First-principles data

Calculations on a Zn atom (bonded to 4 O; 3.80 Å from the defect) at an O vacancy (charge +2; the missing O was bonded to 1 Ga and 2 Zn; nearest metals Zn at 2.0 Å, Ga at 2.0 Å, Zn at 2.2 Å, Ga at 3.2 Å and Zn at 3.2 Å) in amorphous Ga-Zn oxide (Ga:Zn = 1:2) with HSE06 on r²SCAN geometries (remark: such values missed their lab check; a learned potential made the glass; includes a lasting rearrangement of the glass) yield a nuclear quadrupole coupling constant C_Q of ⁶⁷Zn of 32.1 MHz.
Calculations on a Zn atom (bonded to 4 O at 1.93 to 2.04 Å) in amorphous oxide of In and Zn in the atomic ratio 1:3 (pristine structure from quench run 7) with DFT (r2SCAN) (remark: such values missed their lab check; a learned potential made the glass) yield a nuclear quadrupole coupling constant C_Q of ⁶⁷Zn of 16.9 MHz and an electric field gradient asymmetry parameter of 0.51.
Calculations on a Zn atom (bonded to 4 O and 1 H; to 4 O without the defect; 2.04 Å from the defect) at an O vacancy holding two H (charge 0; as two H on metals; the missing O was bonded to 1 Ga and 3 Zn; nearest metals Zn at 1.6 Å, Ga at 2.0 Å, Zn at 2.2 Å, Zn at 2.3 Å and Ga at 3.3 Å) in amorphous oxide of Ga and Zn in the atomic ratio 1:5 with DFT (r2SCAN) (remark: such values missed their lab check; a learned potential made the glass) yield a nuclear quadrupole coupling constant C_Q of ⁶⁷Zn of 23.3 MHz and an electric field gradient asymmetry parameter of 0.82.
Calculations on a Zn atom (bonded to 4 O; 3.52 Å from the defect) at an O vacancy holding one H (charge +1; as H on metal; the missing O was bonded to 2 Ga and 1 Zn; nearest metals Ga at 1.8 Å, Ga at 1.9 Å, Zn at 2.6 Å, Zn at 2.9 Å and Ga at 3.3 Å) in amorphous Ga-Zn oxide (Ga:Zn = 1:1) with LAK on r²SCAN geometries (remark: such values missed their lab check; a learned potential made the glass) yield a nuclear quadrupole coupling constant C_Q of ⁶⁷Zn of -17.4 MHz.
Calculations on a Zn atom (bonded to 4 O; to 5 O without the defect; 2.93 Å from the defect) at interstitial H (charge -1; as a hydroxyl; nearest metals Zn at 2.3 Å, Zn at 2.4 Å, Zn at 2.5 Å, In at 2.9 Å and Zn at 2.9 Å) in a-InGaZnO (In:Ga:Zn = 5:1:6) with LAK on r²SCAN geometries (remark: such values missed their lab check; a learned potential made the glass; it may ionize in a larger cell; metals trap two of the electrons, and in HSE06 such forms are almost never as stable as charge +1; includes a lasting rearrangement of the glass) yield a nuclear quadrupole coupling constant C_Q of ⁶⁷Zn of 37.9 MHz.
Calculations on a Zn atom (bonded to 3 O and 1 H; to 4 O without the defect; 1.69 Å from the defect) at an O vacancy holding two H (charge +2; as one H on metal and a hydroxyl; the missing O was bonded to 4 Zn; nearest metals Zn at 1.9 Å, Zn at 2.0 Å, Zn at 2.2 Å, Zn at 2.4 Å and Zn at 2.7 Å) in amorphous oxide of In and Zn in the atomic ratio 1:5 with DFT (r2SCAN) (remark: such values missed their lab check; a learned potential made the glass) yield a nuclear quadrupole coupling constant C_Q of ⁶⁷Zn of 8.9 MHz and an electric field gradient asymmetry parameter of 0.86.
With DFT (r2SCAN), we obtain for a Zn atom (bonded to 4 O; 3.75 Å from the defect) at an O vacancy holding one H (charge +1; as H on metal; the missing O was bonded to 2 In and 1 Zn; nearest metals Zn at 1.8 Å, In at 2.0 Å, In at 2.3 Å, In at 3.2 Å and Zn at 3.5 Å) in amorphous oxide of In and Zn in the atomic ratio 1:2 (remark: such values missed their lab check; a learned potential made the glass) a nuclear quadrupole coupling constant C_Q of ⁶⁷Zn of 19.0 MHz and an electric field gradient asymmetry parameter of 0.19.
Calculations on a Zn atom (bonded to 4 O at 1.85 to 2.09 Å) in a-InGaZnO (In:Ga:Zn = 2:1:3) (pristine structure from quench run 5) with DFT (r2SCAN) (remark: such values missed their lab check; a learned potential made the glass) yield a nuclear quadrupole coupling constant C_Q of ⁶⁷Zn of -31.7 MHz and an electric field gradient asymmetry parameter of 0.17.
With LAK on r²SCAN geometries, we obtain for a Zn atom (bonded to 4 O; 1.86 Å from the defect) at an O vacancy (charge 0; the missing O was bonded to 1 In and 2 Zn; nearest metals Zn at 1.6 Å, In at 1.6 Å, Zn at 1.9 Å, Ga at 3.4 Å and Ga at 3.6 Å) in a-InGaZnO (In:Ga:Zn = 1:2:1) (remark: such values missed their lab check; a learned potential made the glass) a nuclear quadrupole coupling constant C_Q of ⁶⁷Zn of -21.9 MHz.
With DFT (r2SCAN), we obtain for a Zn atom (bonded to 4 O at 1.98 to 2.10 Å) in a-InGaZnO (In:Ga:Zn = 2:1:2) (pristine structure from quench run 6) (remark: such values missed their lab check; a learned potential made the glass) a nuclear quadrupole coupling constant C_Q of ⁶⁷Zn of 6.8 MHz and an electric field gradient asymmetry parameter of 0.23.
Calculations on a Zn atom (bonded to 4 O; 3.46 Å from the defect) at an O vacancy holding two H (charge 0; as two H on metals; the missing O was bonded to 1 In, 1 Ga and 2 Zn; nearest metals Ga at 1.8 Å, Zn at 2.1 Å, In at 2.4 Å, Zn at 2.6 Å and Ga at 3.3 Å) in a-InGaZnO (In:Ga:Zn = 1:1:4) with DFT (r2SCAN) (remark: such values missed their lab check; a learned potential made the glass) yield a nuclear quadrupole coupling constant C_Q of ⁶⁷Zn of -19.7 MHz and an electric field gradient asymmetry parameter of 0.60.
Calculations on a Zn atom (bonded to 5 O at 1.95 to 2.36 Å) in amorphous oxide of In and Zn in the atomic ratio 2:1 (pristine structure from quench run 5) with DFT (r2SCAN) (remark: such values missed their lab check; a learned potential made the glass) yield a nuclear quadrupole coupling constant C_Q of ⁶⁷Zn of -15.9 MHz and an electric field gradient asymmetry parameter of 0.67.